NO adsorbed on the Si-terminated HfSi(210) surface (b < c < a) by rev-vdW-DF2 => shortest N–Si bond length between adsorbate and surface 1.82 Å, shortest N–Hf bond length between adsorbate and surface 2.14 Å, shortest O–Hf bond length between adsorbate and surface 2.02 Å, length of the N–O bond in the adsorbed state 1.44 Å
SiCl3N(C(CH3)(NCH3))(CH3) on Ni/Si-terminated NiSi (010) in the b < a < c axis setting by rev-vdW-DF2 (remark: a lower, chelated state may have been missed) => shortest N–Si bond length between adsorbate and surface 1.76 Å, shortest C–Si bond length between adsorbate and surface 2.02 Å, shortest Cl–Ni bond length between adsorbate and surface 2.58 Å, longest carbon-nitrogen bond length in the adsorbate 1.53 Å, intra-adsorbate C–C bond length 1.53 Å, length of the N–Si bond in the adsorbed state 1.71 Å